DFT results

crystal  system  theory  remark  mean Bader charge before modification of surface O bonded to 1 H of the added atoms [e]  ⟨q_Bader⟩ after modification, surface O coordinated by 1 added H [e]  mean d(O–Zr) of intact back bonds, pre-modification, surface O receiving 1 added H [Å]  mean O–Zr back-bond length after modification, intact back bonds of surface O bonded to 1 added H [Å]
bare m-ZrO2(001) + 16.8 HF(ads)/nm² in a rearranged geometry  simulation cell with a 1.07 nm² cross-section parallel to the surface  r2SCAN+rVV10  a rebuilt layer, which a real surface needn't reach  -1.32  -1.30  2.166  2.180